Co3SrGe2 (space group P6/mmm), Al replacing Ge (AlGe), 1 out of 12 / r2SCAN meta-GGA / substitution energy 0.4 eV
CuScSe2 (space group P-3m1) / DFT (PBEsol) / bulk modulus 87 GPa
Cr3Si-type PtTi3 / HSE06 hybrid DFT / density of states within about 0.4 eV of the Fermi level 0.865 states/eV per atom
AlGd, slab cut parallel to the (110) plane, roughly 8 Å in thickness, outermost Al sites occupied by In / DFT (PBEsol) / mean distance to the nearest neighbour 3.106 Å / height between the outermost atoms 5.514 Å / distance from a replaced site to the nearest atom of the rest of the film 3.108 Å
Mg2GeSe4 (101) surface (space group I-42m), 5.2 Å thick layer / HSE06 hybrid DFT / electron affinity 3.6 eV
MoY6O12 (space group R-3), Ti replacing Y (TiY), 1 out of 12 / HSE06 hybrid DFT / substitution energy 0.9 eV
Pt3LaSb (100) surface (space group I4mm), 10.4 Å thick layer / r²SCAN+D3(BJ) / density of states within about 0.2 eV of the Fermi level 0.488 states/eV per atom
SnTiHf2S8 (space group P3m1), neutral antisite Sn on the S sublattice (SnS) (site 8 of 8), 36-atom supercell, referenced to the pure elements / r²SCAN+D3(BJ) / formation energy 4.4 eV
Cs2WO2F4 (space group C2/m), (010) surface, 6.1 Å film / DFT (PBEsol) / surface energy 0.2 J/m2
Bi2AuCa (100) surface (space group P4/nmm), 11.7 Å thick layer / r²SCAN-L / density of states within about 0.2 eV of the Fermi level 0.468 states/eV per atom
titanium orthosilicate (space group F-43m), neutral O vacancy (VO), 24-atom supercell, referenced to the pure elements / DFT (PBEsol) / formation energy 5.8 eV
Zn2Sr (space group P6/mmm), Ag replacing Zn (AgZn), 1 out of 24 / r²SCAN+rVV10 / density of states within about 0.4 eV of the Fermi level 0.655 states/eV per atom
Pd2SbTe3 (space group P-3), Nb replacing Sb (NbSb), 1 out of 6 / DFT (PBEsol) / substitution energy 2.0 eV
Ga4Cu4Ca3 (space group I-43m) / r²SCAN-L / density of states within about 0.4 eV of the Fermi level 0.446 states/eV per atom
Mg3Cd3S4Te2 (space group P3m1), As substituting for Te (next to 3 Cd and 1 Mg), 1 in 8 / SevenNet-0 (machine-learned potential) / substitution energy 1.1 eV
Nb3Ru (space group Fm-3m), Mo substituting for Nb (next to 8 Nb), 1 in 24 / r²SCAN+D3(BJ)-ATM / substitution energy -0.2 eV
VRbCl6 (010) surface (space group C2/m), 13.8 Å thick layer / DFT (PBEsol) / electron affinity 6.3 eV
Ru2Ca2O7 (space group Fd-3m), Os replacing Ru (OsRu), 1 out of 8 / HSE06 hybrid DFT (remark: doubtful: the cells may be in different spin or electronic states, so their differences needn't come from the stated change) / density of states within about 0.4 eV of the Fermi level 0.088 states/eV per atom / net spin moment of the cell 0.000 μB
CaThBr6 (space group Pmma), sheet, 1 layer / r²SCAN+rVV10 (remark: doubtful: a label or description may not fit the structure that was computed) / cleavage energy 0.2 J/m2
BaSiP2O8 (space group C2/m), Br replacing O (BrO) (4-fold site), 1 out of 24 / SevenNet-0 (machine-learned potential) / substitution energy 4.0 eV
RuTa5 (110) surface (space group C2/m), 9.2 Å thick layer / r²SCAN+rVV10 / density of states within about 0.2 eV of the Fermi level 0.782 states/eV per atom
Al2Ga3PAs4 (space group P1), neutral As vacancy (VAs) (site 1 of 4), 30-atom supercell / r2SCAN meta-GGA / mean outward shift of the defect site's first shell of neighbours -0.243 Å / largest shift of a host atom 0.406 Å
GaAlAs2 (space group Imm2) / r2SCAN meta-GGA / lattice constant a 3.728 Å / lattice constant b 12.18 Å / lattice constant c 6.580 Å / density 5.483 g/cm³ / mean distance to the nearest neighbour 2.632 Å / shortest distance between two atoms 2.628 Å
TiW2 (space group I4/mmm), (001) surface, 14.2 Å film / r2SCAN meta-GGA / work function 4.0 eV
Cu2NpGe2 (space group I4/mmm), Ni replacing Cu (NiCu), 1 out of 10 / DFT (PBEsol) / largest spin moment on one atom 3.541 μB
SrZn2Al6 (space group P4/mmm), neutral Sr vacancy, 36-atom cell / DFT (PBEsol) / density of states within about 0.4 eV of the Fermi level 0.423 states/eV per atom
InAgPdHf (110) surface (space group F-43m), 11.6 Å thick layer / DFT-LDA / work function 4.6 eV
Rb4K8SbAsBi2 (space group Imm2) / HSE06 hybrid DFT / density 2.887 g/cm³ / mean distance to the nearest neighbour 3.528 Å / lattice constant a 6.273 Å / lattice constant b 21.43 Å / lattice constant c 10.86 Å / mean distance from Sb to its 11 nearest neighbours 3.850 Å
La2AsSe (001) surface (space group I41/amd), 6.1 Å thick layer / MS1 / density of states within about 0.2 eV of the Fermi level 0.483 states/eV per atom
NiFe2Mn (space group R-3m) / MEAM (force field) / lowest optical phonon at the zone centre (negative if imaginary) 78.95 cm⁻¹
W2Ti3V3Si8 (space group Pmm2), Zr substituting for W (next to 6 Si, 2 Ti and 4 W), 1 in 4 / HSE06 hybrid DFT / substitution energy -0.6 eV
HfCo6Ga5 (space group Cmmm) / DFT (PBEsol) / density of states within about 0.4 eV of the Fermi level 0.606 states/eV per atom / spin polarisation near the Fermi level 11.70 % / shear modulus (Hill average) 58.57 GPa / Young's modulus (Hill average) 159.5 GPa / largest spin moment on one atom 0.297 μB / Poisson's ratio (Hill average) 0.362